First-principles data

crystal & space group & system & method & remark & E$_{f}$ [eV] \\
\hline
MgCu$_{2}$SiS$_{2}$Se$_{2}$ & C2 & neutral magnesium interstitial, 32-atom supercell, elemental reference states & WC & doubtful: it includes the strain energy of another functional's geometry & 0.73 \\
CdZn$_{2}$Te$_{3}$ & C222$_{1}$ & neutral vacancy on the zinc sublattice (site 2 of 2), 24-atom supercell, elemental reference states & MACE-MPA-0 (machine-learned potential) & - & 1.63 \\
Sc$_{2}$InN$_{3}$ & C2/c & neutral vacancy on the scandium sublattice (site 2 of 2), 36-atom supercell, elemental reference states & r²SCAN & doubtful: a missing or small moment may come from starting with too little spin, or none & 9.91 \\
Y$_{5}$AgCu$_{2}$ & I4/mcm & neutral copper interstitial, 32-atom supercell, elemental reference states & HSE06 & doubtful: it includes the strain energy of another functional's geometry & 0.36 \\
NbMoSe$_{2}$Te$_{2}$ & P$\bar{6}$m2 & neutral vacancy on the niobium sublattice, 24-atom supercell, elemental reference states & r²SCAN+rVV10 & - & 4.69 \\
Cd$_{7}$ZnS$_{7}$Te & R3m & neutral vacancy on the cadmium sublattice (site 6 of 7), 48-atom supercell, elemental reference states & r²SCAN & - & 4.08 \\
Ba$_{3}$GaO$_{5}$ & I4/mcm & neutral vacancy on the gallium sublattice, 36-atom supercell, elemental reference states & HSE06 & doubtful: it includes the strain energy of another functional's geometry & 4.63 \\
Ag$_{8}$Ga & I4/mmm & neutral vacancy on the silver sublattice (next to 10 Ag and 2 Ga), 27-atom host supercell, Ga-rich regime & PBEsol & - & 0.78 \\
Y8GeAs4S3 & R-3m & neutral As-on-S antisite, 32-atom cell, from the pure elements & PET-OMat-S (machine-learned potential) & - & 1.10 \\
Si$_{7}$C$_{5}$Ge$_{2}$ & Imm2 & neutral silicon interstitial, 28-atom supercell, elemental reference states & PBEsol & - & 2.08 \\
Ti$_{3}$InO & Cmcm & neutral vacancy on the titanium sublattice (15-fold site), 30-atom supercell, elemental reference states & r²SCAN & - & 1.87 \\
TiTcPtAl & F$\bar{4}$3m & neutral titanium-on-aluminum antisite defect, 32-atom supercell, elemental reference states & WC & doubtful: it includes the strain energy of another functional's geometry & 0.24 \\